Simulation summary

With LDA, we obtain for NbVB6 in Cm a mean density of states in a window of roughly ±0.2 eV centred on E_F of 0.147 states/eV per atom. With EAM (force field), we obtain for Ag5Pd4 in Immm, orthorhombic (+1.5% biaxial strain in the (100) plane) an average volume per atom of 16 Å³ per atom. Calculations on Mg2GeO4 in C2/m, monoclinic with LDA yield a calculated direct band gap of 3.080 eV. In the lab, Mg2GeO4 (spinel, Fd-3m) shows an optical gap of 5.1 eV (film, spectroscopic ellipsometry). Calculations on NiW4 in I4/m, tetragonal (-1% biaxial strain in the (001) plane) with MEAM (force field) (remark: doubtful: it relaxed to a cell whose proportions differ from the given one's by over 8%) yield an average volume per atom of 15 Å³ per atom.